Ni14Co19Lu15 (R3m) by r2SCAN => volume 14.4 Å³ per atom
PaSiSe (P4/nmm) by r2SCAN => volume 21.6 Å³ per atom
Cs2HgRuC6N6 (Fm-3m) by r2SCAN => volume 21.2 Å³ per atom
InIr2B (P-62m) by r2SCAN => volume 15.0 Å³ per atom